* CdSnO3 (#62): DFT-PBEsol ΔE relative to R3m -214.3 meV per atom
* orthorhombic ZnGeN2 (Pna21): DFT-PBE ΔE relative to R3m -179.8 meV per atom
* PbTiO3 (#38): PBEsol+U ΔE relative to R3m -0.41 meV per atom
* BiAs (#194): WC (remark: doubtful: it includes the strain energy of another functional's geometry) ΔE relative to R3m 102.2 meV per atom
* 4H-SiC, initially P63mc: PET-OMAD-S (machine-learned potential) ΔE relative to R3m 0.76 meV per atom
* inverse spinel MgGa2O4 (#74): DFT-PBEsol ΔE relative to R3m -20.89 meV per atom
* cubic BaTiO3 (#221): DFT-PBEsol ΔE relative to R3m 5.15 meV per atom
* GeTe (#62): AM05 (remark: doubtful: it includes the strain energy of another functional's geometry) ΔE relative to R3m 14.86 meV per atom
* 4H-ZnS: DFT-PBE ΔE relative to R3m 0.51 meV per atom
* SiSn (#186), initialized in form 1 of P63mc: DFT-PBE (remark: doubtful: it includes the strain energy of another functional's geometry) ΔE relative to R3m 2.33 meV per atom
* MgZnO2 (#156): WC (remark: doubtful: it includes the strain energy of another functional's geometry) ΔE relative to R3m -15.68 meV per atom
* rhombohedral KNbO3, initially R3c: MACE-MPA-0 (machine-learned potential) ΔE relative to R3m 0.00 meV per atom
* GaSe (#194): PBE+D3(BJ) (remark: doubtful) ΔE relative to R3m 154.4 meV per atom
* LiAgO (#139), initially I4/mmm: DFT-PBE ΔE relative to R3m -221.7 meV per atom
* ReTe2 (#164): MACE-MPA-0 (machine-learned potential) (remark: doubtful: it includes the strain energy of another functional's geometry) ΔE relative to R3m 56.39 meV per atom
* Cd2SeTe (#156): revPBE ΔE relative to R3m 2.44 meV per atom